Relaxed structures from a DFT study of randomly placed Cu atoms on Al sites in Al3Sc (Pm-3m); 5.8 per 100 lattice sites, or 8% of the Al sites

They can include metastable forms, forms that only their symmetry keeps from distorting, and reference structures, such as a clean host or a free molecule. Many lattices were held, and may come from another functional. Learned potentials proposed many of the starting structures, and made any amorphous part.

A periodic cell (144 Al, 12 Cu and 52 Sc atoms), relaxed in PBEsol with the lattice free:
208
Lattice="0.0003 8.1028 -12.1635 -0.0038 12.1488 8.1053 16.2547 -0.0033 -0.0027" pbc="T T T"
Sc 8.115 8.089 -12.14
Al 12.187 10.133 -10.151
Al 2.031 8.13 -10.149
Al 10.159 8.101 -10.144
Al 14.231 8.081 -10.148
Al 6.09 8.154 -10.098
Al -0.001 10.13 -10.136
Al 4.123 10.133 -10.097
Al 8.069 10.13 -10.104
Al 2.02 6.018 -8.167
Al 6.094 6.078 -8.126
Al 10.217 6.065 -8.062
Al 14.173 6.062 -8.076
Sc 4.038 8.069 -8.122
Sc 8.152 8.073 -8.115
Sc 12.192 8.119 -8.137
Sc 16.251 8.086 -8.116
Al 2.036 10.131 -8.106
Cu 6.095 10.128 -8.102
Al 10.151 10.129 -8.113
Al 14.222 10.13 -8.104
Sc 4.046 12.186 -8.115
Sc 8.142 12.181 -8.121
Sc 12.204 12.171 -8.095
Sc 16.24 12.169 -8.097
Al 2.013 14.185 -8.097
Al 10.178 14.189 -8.1
Al 10.213 4.089 -6.085
Al 14.156 4.092 -6.086
Al 0.014 6.064 -6.088
Al 4.063 6.071 -6.085
Al 8.109 6.074 -6.088
Cu 12.192 6.068 -6.087
Al 10.204 8.049 -6.089
Al 14.172 8.045 -6.088
Al 2.032 8.079 -6.087
Al 6.094 8.144 -6.138
Al 4.107 10.12 -6.144
Al 8.083 10.12 -6.14
Al 12.192 10.118 -6.087
Al 16.247 10.119 -6.082
Al 6.091 12.111 -6.143
Al 2.021 12.181 -6.071
Al 10.164 12.165 -6.087
Al 4.059 14.181 -6.065
Al 8.109 14.178 -6.08
Al 2 16.198 -6.06
Al 6.094 16.204 -6.09
Al 10.192 16.204 -6.082
Cu 14.221 16.207 -6.092
Al 14.228 12.179 -6.029
Al 12.356 14.237 -6.016
Al 16.112 14.234 -6.018
Sc 4.072 4.044 -4.1
Sc 16.226 4.044 -4.089
Sc 8.15 4.068 -4.081
Al 10.201 6.067 -4.103
Al 14.166 6.063 -4.107
Sc -0.002 8.083 -4.059
Sc 4.07 8.085 -4.058
Sc 8.116 8.088 -4.064
Al 2.043 10.116 -4.072
Al 6.09 10.12 -4.05
Al 10.137 10.115 -4.076
Al 14.23 10.129 -4.056
Sc 4.06 12.13 -4.083
Sc 8.113 12.148 -4.065
Sc 12.172 12.123 -4.062
Al 10.174 14.176 -4.067
Sc 4.071 16.219 -4.077
Sc 8.123 16.196 -4.059
Sc 16.25 16.211 -4.059
Al 10.166 18.229 -4.082
Al 14.226 18.176 -4.081
Sc 12.18 4.012 -4.032
Al 2.035 6.013 -3.999
Al 6.093 6.026 -4.012
Sc 12.188 8.116 -4.038
Sc 0.035 12.153 -4.048
Al 6.042 14.166 -4.016
Cu 14.229 14.172 -4.038
Sc 12.18 16.224 -4.047
Al 2.022 18.195 -4.032
Al 6.086 18.233 -4.04
Al 2.087 14.243 -3.882
Al 14.234 12.206 -2.082
Al 12.239 14.168 -2.095
Al 16.224 14.205 -2.071
Al 14.225 16.147 -2.083
Cu 8.155 2.023 -2.022
Al 12.197 2.015 -2.02
Al 0.054 2.077 -2.026
Al 4.036 2.131 -2.023
Al 10.096 4.003 -2.026
Cu 2.05 4.051 -2.028
Cu 6.088 4.086 -2.023
Al 14.226 4.052 -2.033
Al 0.035 6.024 -2.034
Al 4.072 5.97 -2.025
Al 8.078 6.018 -2.032
Al 12.176 6.058 -2.044
Al 2.031 8.097 -2.035
Al 6.085 8.091 -2.023
Al 10.148 8.091 -2.039
Al 14.229 8.079 -2.034
Al 0 10.132 -2.025
Al 4.065 10.122 -2.028
Al 8.114 10.122 -2.026
Al 12.19 10.127 -2.024
Al 10.152 12.145 -2.033
Al 2.08 12.167 -2.026
Al 6.042 12.184 -2.025
Cu 4.099 14.171 -2.028
Al 8.135 14.166 -2.031
Cu 2.033 16.237 -2.031
Al 6.039 16.15 -2.033
Al 10.158 16.192 -2.033
Al 0.025 18.179 -2.031
Al 4.011 18.179 -2.039
Al 8.125 18.212 -2.024
Al 12.193 18.221 -2.032
Al 6.155 2.094 -0.185
Al 2.084 14.242 -0.185
Al 2.035 6.025 -0.062
Al 6.049 14.168 -0.052
Sc 4.076 0.025 -0.005
Al 10.097 2.022 -0.036
Al 14.226 2.016 -0.011
Al 2.043 2.08 -0.038
Sc 12.18 4.049 -0.008
Sc 8.126 4.073 0.032
Sc 16.236 4.053 0.017
Al 6.091 6.068 0.001
Al 10.148 6.075 -0.004
Al 14.22 6.084 0.008
Sc 4.044 8.08 -0.028
Sc 8.14 8.091 -0.024
Sc 12.193 8.083 -0.026
Sc 16.245 8.103 0.004
Al 2.026 10.123 0.017
Al 6.087 10.07 0.048
Al 10.2 10.12 0.043
Al 14.181 10.134 0.003
Sc 4.06 12.127 0.023
Sc 8.12 12.138 0.008
Sc 12.196 12.167 -0.031
Sc 16.25 12.155 -0.008
Al 10.159 14.164 -0.007
Al 14.218 14.154 0.03
Sc 4.082 16.213 0.019
Sc 8.124 16.194 -0.002
Sc 12.194 16.16 -0.036
Sc 16.217 16.185 0.003
Sc 4.084 4.053 0.053
Al 2.032 4.064 2.029
Al 10.153 4.056 2.028
Al 14.214 4.056 2.038
Al 4.119 6.124 2.026
Al 8.073 6.135 2.027
Al 12.201 6.096 2.028
Al 16.235 6.09 2.026
Al 2.034 8.089 2.018
Cu 6.092 8.114 2.03
Al 10.195 8.144 2.02
Al 4.103 10.071 2.035
Al 8.066 10.065 2.021
Cu 12.171 10.126 2.022
Al 10.197 12.087 2.024
Al 2.034 12.17 2.024
Al 6.093 12.177 2.039
Al 4.06 14.176 2.018
Al 8.13 14.17 2.034
Al 12.179 14.156 2.031
Al 16.247 14.166 2.011
Al 2.021 16.182 2.004
Al 6.104 16.177 2.031
Al 6.101 3.992 2.068
Al 14.16 8.26 2.084
Al 16.231 10.131 2.067
Al 14.156 11.989 2.084
Al 6.093 6.122 4.009
Sc 0.011 8.087 4.04
Al 6.091 10.077 4.007
Al 10.215 10.122 4.017
Cu 14.219 10.126 4.039
Sc 8.125 12.117 4.024
Al 14.217 14.156 4.035
Al 14.222 6.142 4.068
Sc 4.031 8.098 4.082
Sc 8.16 8.105 4.073
Sc 12.18 8.088 4.052
Al 2.017 10.131 4.058
Sc 0.02 12.175 4.055
Sc 4.074 12.169 4.062
Sc 12.164 12.164 4.075
Al 2.037 14.23 4.104
Al 10.101 14.166 4.095
Al 6.16 14.239 4.231
Al 12.343 10.07 6.014
Al 16.098 10.066 6.012
Al 14.229 12.134 6.028
Al 4.069 10.14 6.08
Al 8.128 10.13 6.072
Al 2.031 12.132 6.085
Al 6.135 12.165 6.072
Al 10.11 12.18 6.078
Sc -0.004 12.137 8.09
Sc 12.196 12.133 8.086

A periodic cell (144 Al, 12 Cu and 52 Sc atoms), relaxed in PBEsol with the lattice free:
208
Lattice="-12.1629 -8.1037 -4.062 -8.1073 4.0627 12.16 -4.0641 12.1607 -8.1045" pbc="T T T"
Al -12.165 6.088 -10.152
Al -14.185 4.055 -10.134
Al -14.184 2.023 -8.117
Sc -12.162 4.049 -8.112
Sc -16.188 4.084 -8.116
Al -14.183 6.148 -8.083
Al -10.15 6.08 -8.114
Sc -12.157 8.111 -8.141
Sc -8.125 8.125 -8.11
Al -6.092 10.135 -8.123
Al -14.164 -0.023 -6.094
Cu -10.132 0.045 -6.079
Al -16.263 2.032 -6.146
Al -12.101 1.973 -6.078
Al -8.164 1.975 -6.065
Al -18.24 4.019 -6.144
Al -14.185 4.038 -6.09
Al -10.151 4.071 -6.082
Al -16.17 6.133 -6.091
Al -12.221 6.139 -6.085
Al -8.125 6.091 -6.089
Cu -14.205 8.049 -6.096
Al -10.174 8.138 -6.092
Al -11.972 -1.971 -6.017
Al -6.085 8.147 -6.032
Al -8.067 10.139 -6.04
Al -4.106 10.131 -6.025
Al -6.081 12.117 -6.025
Sc -12.159 -4.064 -4.06
Al -14.159 -2.027 -4.066
Cu -10.124 -2.015 -4.051
Sc -16.218 0.005 -4.077
Al -18.243 2.044 -4.051
Al -14.194 2.029 -4.079
Sc -16.225 4.067 -4.068
Sc -12.166 4.054 -4.062
Sc -8.122 4.065 -4.078
Al -18.24 6.088 -4.086
Al -14.208 6.136 -4.088
Al -10.161 6.088 -4.06
Al -6.093 6.082 -4.062
Sc -8.142 8.095 -4.063
Sc -4.031 8.071 -4.056
Al -10.159 10.143 -4.071
Cu -6.08 10.137 -4.054
Sc -8.142 12.185 -4.061
Sc -12.163 0.014 -4.032
Sc -8.127 -0.008 -4.036
Al -10.104 1.982 -4.033
Sc -4.098 4.038 -4.02
Sc -16.242 8.112 -4.044
Sc -12.183 8.14 -4.031
Al -6.15 1.967 -3.903
Al -14.264 10.179 -3.909
Al -6.086 8.162 -2.086
Al -8.068 10.145 -2.086
Al -12.135 -6.068 -2.041
Al -14.18 -4.041 -2.044
Al -10.118 -3.958 -2.036
Al -16.215 -2.024 -2.041
Al -12.049 -2.014 -2.034
Al -8.16 -1.985 -2.024
Al -18.239 0.005 -2.042
Al -14.181 -0.007 -2.036
Al -10.102 -0.032 -2.027
Cu -6.092 -0.014 -2.026
Al -16.217 2.036 -2.04
Al -12.174 2.026 -2.034
Cu -8.143 2.016 -2.026
Al -4.069 1.974 -2.029
Al -10.093 4.001 -2.041
Al -6.146 4.029 -2.026
Al -18.249 4.104 -1.982
Al -14.198 4.074 -2.043
Al -2.019 4.057 -2.03
Al -20.216 6.102 -1.977
Al -16.285 6.106 -1.986
Al -12.176 6.095 -2.036
Al -8.122 6.083 -2.034
Al -4.067 6.068 -2.03
Al -18.257 8.147 -1.989
Al -14.256 8.133 -2.033
Al -10.152 8.137 -2.031
Cu -16.236 10.156 -2.03
Al -12.202 10.199 -2.032
Al -10.15 12.169 -2.031
Al -6.15 1.962 -0.161
Al -14.271 10.218 -0.161
Al -10.093 2.011 -0.065
Al -18.252 10.139 -0.102
Al -14.18 -6.077 -0.011
Sc -12.166 -4.055 -0.032
Sc -16.212 -4.044 -0.008
Al -14.154 -2.024 -0.006
Cu -10.14 -2.034 -0.01
Al -6.106 -1.979 -0.049
Sc -16.21 0.002 0.001
Sc -12.163 0.011 -0.007
Sc -8.13 -0.014 0.009
Sc -4.037 -0.002 0.022
Al -18.245 2.039 -0.002
Al -14.184 2.027 -0.005
Al -2.03 2.016 0.008
Sc -20.3 4.031 0.001
Sc -16.205 4.042 -0.005
Sc -4.066 4.043 -0.016
Sc -12.159 4.057 -0.011
Sc -8.116 4.077 0.016
Al -22.297 6.092 0.001
Cu -18.254 6.084 -0.002
Al -14.211 6.094 -0.008
Al -10.147 6.091 -0.012
Al -6.087 6.088 -0.013
Sc -24.326 8.121 -0.005
Sc -20.284 8.122 0.014
Sc -16.218 8.124 0.004
Sc -12.189 8.135 -0.015
Sc -8.11 8.123 -0.009
Al -10.138 10.148 -0.012
Sc -12.153 12.169 0.02
Sc -8.101 12.171 0.001
Al -10.133 14.197 0.015
Al -16.208 -6.072 2.012
Al -14.161 -4.019 2.025
Al -11.978 -2.087 1.987
Al -8.326 -2.091 1.979
Al -16.206 -2.02 2.047
Al -18.244 0.008 2.038
Al -14.172 -0.026 2.033
Al -10.148 0 1.995
Al -6.1 -0.011 1.995
Al -20.322 1.978 2.027
Al -16.209 2.034 2.024
Al -12.155 2.027 2.026
Al -8.11 2.023 2.007
Al -4.075 2.025 2.01
Al -6.09 4.048 2.012
Al -22.308 4.072 2.018
Al -18.254 4.091 1.984
Al -14.187 4.064 2.021
Al -10.14 4.06 2.037
Al -20.223 6.08 1.982
Al -16.278 6.085 1.98
Al -12.166 6.092 2.023
Al -8.118 6.093 2.031
Al -18.252 8.069 1.977
Al -14.217 8.134 2.005
Al -10.147 8.118 2.031
Al -16.234 10.15 1.998
Al -12.192 10.148 2.016
Al -8.111 10.142 2.028
Al -14.212 12.175 2.009
Al -10.134 12.161 2.042
Al -12.16 14.203 2.029
Sc -16.199 -4.066 4.039
Sc -12.18 0 4.034
Sc -8.106 -0.011 4.012
Sc -20.289 4.046 4.021
Sc -16.201 4.061 4.033
Al -14.21 6.089 4.044
Sc -16.236 8.106 4.049
Sc -12.202 8.115 4.032
Sc -8.086 8.114 4.037
Al -18.186 -2.006 4.109
Sc -20.227 0.024 4.091
Sc -16.212 0.034 4.053
Al -14.195 2.032 4.08
Al -10.141 1.976 4.097
Al -6.098 2.034 4.057
Al -18.235 2.089 4.057
Sc -12.164 4.064 4.067
Sc -8.121 4.062 4.059
Al -18.248 6.033 4.105
Al -10.142 6.142 4.11
Al -6.082 6.085 4.06
Al -14.208 10.15 4.072
Al -10.152 10.082 4.097
Sc -12.172 12.166 4.062
Al -14.184 -2.025 4.162
Al -18.186 -4.002 6.078
Al -20.281 -2.012 6.073
Cu -16.245 -2.014 6.08
Al -18.186 -0.012 6.124
Al -14.197 -0.039 6.085
Cu -10.145 0.039 6.066
Al -12.13 1.981 6.081
Al -8.156 1.983 6.078
Al -16.356 2.087 6.134
Al -14.204 4.067 6.104
Al -10.133 4.063 6.078
Al -6.09 4.065 6.089
Al -12.141 6.135 6.093
Al -8.14 6.141 6.095
Al -14.205 8.088 6.093
Cu -10.14 8.111 6.087
Al -12.125 10.082 6.089
Al -18.189 -1.995 8.063
Sc -16.188 0.028 8.12
Sc -12.204 0.036 8.117
Al -10.142 1.992 8.06
Al -14.212 2.088 8.149
Sc -12.145 4.066 8.075
Sc -8.107 4.068 8.107
Al -10.136 6.144 8.06
Al -10.125 10.076 8.078
Al -14.195 0.004 10.123
Al -12.213 2.095 10.127
Al -10.142 4.06 10.117

A periodic cell (144 Al, 12 Cu and 52 Sc atoms), relaxed in PBEsol with the lattice free:
208
Lattice="-4.0558 12.1535 -0.0023 -0.0016 0.0025 -16.2301 -16.2089 -4.0463 -0.0009" pbc="T T T"
Al -10.14 -2.019 -16.227
Sc -16.216 4.057 -16.189
Sc -12.146 4.056 -16.206
Sc -4.045 4.085 -16.211
Al -10.132 6.077 -16.229
Sc -4.085 8.111 -16.207
Al -10.086 10.128 -16.195
Al -6.131 10.129 -16.193
Al -16.199 -2.03 -14.178
Al -12.203 -2.018 -14.164
Al -8.123 -2.02 -14.197
Al -14.197 -0.03 -14.168
Al -10.137 0.003 -14.198
Al -6.021 -0.041 -14.198
Al -2.07 -0.038 -14.198
Al -16.209 2.029 -14.19
Al -12.187 2.028 -14.19
Al -8.078 2.018 -14.205
Al -4.037 2.024 -14.197
Al -10.128 4.044 -14.19
Al -18.247 4.058 -14.195
Al -14.186 4.054 -14.192
Al -6.071 4.052 -14.199
Al -2.022 4.062 -14.201
Al -16.225 6.091 -14.212
Al -12.153 6.087 -14.198
Al -8.106 6.084 -14.196
Al -4.048 6.095 -14.185
Al -18.248 8.15 -14.175
Al -14.195 8.109 -14.21
Al -10.08 8.153 -14.199
Al -6.137 8.155 -14.191
Cu -8.112 10.123 -14.195
Al -4.041 10.135 -14.202
Cu -14.192 -2.016 -12.285
Sc -16.219 -0.005 -12.196
Sc -12.165 0.017 -12.18
Sc -8.097 -0.005 -12.169
Al -10.135 2.022 -12.165
Al -6.071 2.032 -12.154
Sc -12.175 4.046 -12.157
Sc -16.217 4.082 -12.191
Sc -8.099 4.052 -12.159
Sc -4.044 4.06 -12.158
Al -14.192 6.086 -12.16
Al -10.127 6.078 -12.159
Al -6.077 6.083 -12.178
Sc -16.212 8.1 -12.19
Sc -12.16 8.115 -12.17
Sc -4.056 8.111 -12.158
Al -10.079 10.132 -12.212
Al -6.125 10.128 -12.2
Sc -4.075 12.142 -12.191
Al -10.179 -2.019 -12.138
Sc -4.042 0.028 -12.14
Al -18.196 2.03 -12.107
Al -14.246 1.996 -12.071
Al -1.984 2.03 -12.13
Al -18.242 6.114 -12.143
Sc -8.105 8.082 -12.133
Cu -16.285 -2.004 -10.153
Cu -12.085 -2.007 -10.154
Al -14.21 -0.273 -10.21
Al -18.245 8.474 -10.22
Al -10.172 -0.046 -10.144
Al -6.072 0.002 -10.123
Al -1.972 0.05 -10.137
Cu -16.235 2.028 -10.149
Al -12.169 2.001 -10.142
Al -8.107 2.022 -10.132
Al -4.059 2.044 -10.131
Al -18.189 4.005 -10.143
Al -14.247 4.01 -10.134
Al -10.14 4.063 -10.129
Al -6.076 4.095 -10.084
Al -1.944 4.056 -10.148
Al -16.236 6.111 -10.145
Al -12.183 6.082 -10.137
Al -8.062 6.074 -10.086
Al -4.1 6.076 -10.094
Al -10.13 8.1 -10.129
Al -6.067 8.068 -10.097
Al -14.245 8.162 -10.148
Al -12.133 10.132 -10.146
Al -8.097 10.135 -10.14
Al -4.034 10.156 -10.15
Al -18.194 2.021 -8.162
Al -14.232 1.967 -8.18
Al -1.976 2.033 -8.151
Sc -16.185 -4.038 -8.103
Al -14.187 -1.976 -8.06
Al -10.179 -2.019 -8.143
Sc -16.207 -0.004 -8.12
Sc -12.17 0.007 -8.128
Sc -8.104 -0.001 -8.103
Sc -4.047 0.011 -8.105
Al -10.142 2.017 -8.106
Al -6.073 2.082 -8.069
Sc -12.171 4.047 -8.114
Sc -8.13 4.041 -8.122
Sc -4.013 4.04 -8.132
Sc -16.213 4.067 -8.093
Al -18.233 6.105 -8.144
Al -14.2 6.089 -8.121
Cu -6.072 6.073 -8.144
Sc -16.239 8.119 -8.103
Sc -12.19 8.11 -8.138
Sc -8.105 8.114 -8.126
Sc -4.023 8.12 -8.124
Al -10.137 10.09 -8.067
Al -6.072 10.131 -8.116
Al -10.124 6.124 -8.043
Al -4.189 6.024 -6.168
Al -6.084 8.068 -6.151
Al -16.178 -1.971 -6.08
Al -12.206 -1.971 -6.087
Cu -14.19 -0.004 -6.079
Al -10.135 0.001 -6.088
Al -6.073 0.006 -6.086
Al -2.022 0.026 -6.089
Al -16.14 1.982 -6.097
Al -12.245 1.98 -6.097
Al -8.037 2.074 -6.077
Al -4.082 2.08 -6.085
Al -18.245 4.019 -6.095
Al -10.124 4.031 -6.099
Cu -6.079 4.031 -6.096
Al -14.179 4.071 -6.096
Al -2.023 4.076 -6.091
Al -7.993 6.044 -6.147
Al -16.224 6.079 -6.079
Al -12.131 6.127 -6.093
Al -18.244 8.087 -6.074
Al -14.197 8.113 -6.082
Cu -10.142 8.118 -6.091
Al -12.131 10.082 -6.09
Al -8.143 10.079 -6.097
Al -4.046 10.123 -6.088
Al -10.116 6.123 -4.152
Al -14.192 -1.969 -4.105
Al -10.133 -2.021 -4.06
Sc -8.089 0.004 -4.063
Sc -4.054 -0.019 -4.089
Al -10.131 2.03 -4.071
Al -6.024 2.072 -4.061
Sc -16.209 4.041 -4.105
Sc -12.142 4.056 -4.096
Sc -4.025 4.089 -4.068
Al -6.075 6.022 -4.097
Sc -16.22 8.099 -4.052
Sc -8.076 8.08 -4.067
Sc -4.086 8.08 -4.099
Al -10.13 10.075 -4.112
Al -6.082 10.118 -4.079
Sc -4.062 12.151 -4.054
Sc -16.245 0.025 -4.031
Sc -12.147 0.019 -4.034
Al -14.189 2.035 -4.049
Al -2.076 2.031 -4.018
Al -18.241 2.077 -4.024
Sc -8.116 4.055 -4.048
Al -18.242 6.021 -4.004
Al -14.192 6.029 -4.013
Sc -12.187 8.094 -4.035
Al -16.201 -2.02 -2.034
Al -12.172 -2.018 -2.031
Al -14.199 0.009 -2.038
Al -10.13 0.015 -2.025
Al -2.071 0.035 -2.036
Al -6.021 0.053 -2.049
Al -8.102 2.028 -2.036
Cu -4.046 2.04 -2.038
Al -16.22 2.128 -2.035
Al -12.208 2.089 -2.034
Cu -14.204 4.05 -2.035
Al -6.012 4.012 -2.041
Al -2.072 4.006 -2.02
Cu -18.227 4.075 -2.031
Al -10.141 4.06 -2.04
Al -16.214 5.975 -2.033
Al -12.204 6.026 -2.037
Al -8.095 6.06 -2.046
Al -4.007 6.124 -2.035
Al -18.242 8.11 -2.04
Al -14.199 8.107 -2.027
Al -10.134 8.08 -2.048
Al -6.07 8.094 -2.04
Al -12.13 10.136 -2.027
Al -8.113 10.127 -2.04
Al -4.035 10.078 -2.032
Al -18.237 2.083 -0.056
Al -14.193 2.078 -0.054
Al -18.243 6.035 -0.062
Al -14.19 6.031 -0.053
Al -14.194 -2.021 -0.012
Sc -16.218 0.017 -0.008
Sc -12.174 0.016 -0.001
Sc -8.083 0.002 -0.002
Sc -4.048 -0.002 -0.004
Al -10.13 2.028 0
Al -6.018 2.027 -0.049
Al -2.067 2.027 -0.041
Sc -8.094 4.047 -0.007
Al -6.075 6.077 0
Sc -16.223 8.095 -0.01
Sc -12.156 8.101 -0.004
Sc -8.105 8.08 -0.03
Sc -4.069 12.143 -0.009
